Simulation summary

When TlSeS (C2/c) is calculated with r2SCAN+rVV10, the total magnetic moment per atom is 0.0 μ_B/atom.

We ran r2SCAN meta-GGA on Tl₃NaF₆ (Fm-3m) and found that its total magnetic moment per atom is 0.0 μ_B/atom.

We ran r2SCAN+U+rVV10 on CoCu₂O₄ (Fd-3m) and found that its total magnetic moment per atom is 0.1 μ_B/atom.

When B₁₈H₁₆S₂ (P2₁/c) is calculated with r2SCAN meta-GGA, the total magnetic moment per atom is 0.0 μ_B/atom.

We ran r2SCAN meta-GGA on ordered Hf₀.₅Zr₀.₅Se₀.₅S₂.₅ (Pm) and found that its total magnetic moment per atom is 0.0 μ_B/atom.

When Cu₃Ni₆Co₂ (R-3m) is calculated with r2SCAN meta-GGA (remark: the magnetic order is undecided), the total magnetic moment per atom is 0.7 μ_B/atom.

We ran r2SCAN meta-GGA on lanarkite-type MoPb₂O₅ and found that its total magnetic moment per atom is 0.0 μ_B/atom.

When Fe₁₂LaB₆ (R-3m) is calculated with r2SCAN meta-GGA, the total magnetic moment per atom is 1.4 μ_B/atom.

We ran GGA-PBEsol on BiInTi₆ (Pm-3) and found that its total magnetic moment per atom is 0.0 μ_B/atom.

When SnTi₃O₈ (P2) is calculated with r2SCAN meta-GGA, the total magnetic moment per atom is 0.0 μ_B/atom.

We ran r2SCAN meta-GGA on olivine-type GaYCaO₄ (Pnma) and found that its total magnetic moment per atom is 0.0 μ_B/atom.

When AlZnHf (Imma) is calculated with r2SCAN meta-GGA (remark: the magnetic order is undecided), the total magnetic moment per atom is 0.0 μ_B/atom.

When Al₃ZnLa (I4mm) is calculated with r2SCAN meta-GGA, the total magnetic moment per atom is 0.0 μ_B/atom.

When Al₃Mn₂Si₂ (Cm) is calculated with r2SCAN meta-GGA, the total magnetic moment per atom is 0.0 μ_B/atom.

When HfRhZn (Pnma) is calculated with r2SCAN meta-GGA, the total magnetic moment per atom is 0.0 μ_B/atom.

When LiMo2(PO4)3 (C2) is calculated with r2SCAN+U, the total magnetic moment per atom is 0.0 μ_B/atom.

We ran r2SCAN+rVV10 on ZrAg₂TeO₆ (C2/m) and found that its total magnetic moment per atom is 0.0 μ_B/atom.

We ran r2SCAN meta-GGA on RhCrTi₂ (P4/mmm) (remark: the magnetic order is undecided) and found that its total magnetic moment per atom is 0.2 μ_B/atom.

When MnZn₃S₄ (I-42m) is calculated with r2SCAN meta-GGA, the total magnetic moment per atom is 0.0 μ_B/atom.

When ordered ZnSnAs₁.₅P₀.₅ (C2) is calculated with r2SCAN+rVV10, the total magnetic moment per atom is 0.0 μ_B/atom.

We ran r2SCAN meta-GGA on ScSr₂F₇ (P2₁/c) and found that its total magnetic moment per atom is 0.0 μ_B/atom.

We ran r2SCAN+rVV10 on Pd₆HoLiO₈ (Pm-3) (remark: 4f moments left out) and found that its total magnetic moment per atom is 0.0 μ_B/atom.

We ran r2SCAN meta-GGA on GaOF (Pnma) and found that its total magnetic moment per atom is 0.0 μ_B/atom.

When CoCs₂F₅ (P4/mmm) is calculated with HSE06 hybrid DFT, the total magnetic moment per atom is 0.0 μ_B/atom.

When Re2Co3Al (Cmmm) is calculated with r2SCAN meta-GGA, the total magnetic moment per atom is 0.0 μ_B/atom.

When Sn₃Ti₅O (P6₃/mcm) is calculated with r2SCAN meta-GGA, the total magnetic moment per atom is 0.0 μ_B/atom.

When Fe5Si3 (R-3m) is calculated with r2SCAN meta-GGA, the total magnetic moment per atom is 0.0 μ_B/atom. In experiments on Fe5Si3 (D8_8 (Mn5Si3 type), P63/mcm), the saturation moment per atom is 0.606 μB (0 K).

We ran r2SCAN meta-GGA on MnIrO4 (I41md) and found that its total magnetic moment per atom is 0.0 μ_B/atom.

When MnCd₂Te₃ (I-4m2) is calculated with r2SCAN+rVV10, the total magnetic moment per atom is 0.0 μ_B/atom.

We ran r2SCAN meta-GGA on AlCuFe (P4/nmm) and found that its total magnetic moment per atom is 0.8 μ_B/atom.

We ran r2SCAN+rVV10 on Ga₂Mo (Fddd) and found that its total magnetic moment per atom is 0.0 μ_B/atom.

We ran r2SCAN meta-GGA on Mo₄Lu₂O₁₅ (P2₁/c) and found that its total magnetic moment per atom is 0.0 μ_B/atom.